BEEF-vdW run on tetragonal Ba₄BiSe₂ (I4₁/amd) (remark: doubtful: the average over energy may be far from the value at the Fermi level itself, and can even change the other way) finished: density of states within about 0.4 eV of the Fermi level = 0.666 states/eV per atom
DFT-r2SCAN run on Pt2Pd9Cu (P4/mmm), neutral Cu vacancy, 48-atom cell finished: density of states within about 0.4 eV of the Fermi level = 1.476 states/eV per atom
DFT-PBEsol run on Hf₂TaSe₆, neutral Hf-on-Ta antisite in a sheet, 36 atoms per supercell finished: density of states within about 0.4 eV of the Fermi level = 0.311 states/eV per atom
MS-PBEl run on orthorhombic AuAl (Pnma), Ag atom occupying an Au lattice site, dopant: Ag, 6.25% (remark: doubtful: the cells may differ in a second way, such as a distortion that only some of them made, so their differences needn't come from the stated change) finished: density of states within about 0.4 eV of the Fermi level = 0.231 states/eV per atom